DFT results

Within PBEsol, Se substituting for Br in a sheet of Sc2O2ClBr (1 in 4) (remark: doubtful) is found to have an electron affinity of 6.8 eV. Within r2SCAN, neutral Sc on the In site (4-fold site) in In2S4Sc in Imma (28-atom cell, chemical potentials of the pure elements) is found to have a defect formation energy of -2.9 eV.